Calculated properties

Task: estimate the r²SCAN result for ScSi₂ (scandium disilicide) [C2/m].
Answer: ΔE_f -0.48 eV/atom

Task: estimate the r²SCAN result for Hf1 Mg1 Na2 S4 [P2/m].
Answer: ΔE_f -1.70 eV/atom

Task: estimate the HSE06 result for GaAlV2O6 [R3].
Answer: calculated E_g 2.89 eV

Q: What does r²SCAN give for Be1 Zr1 [Cmcm]?
A: The ΔE_f is -0.09 eV/atom.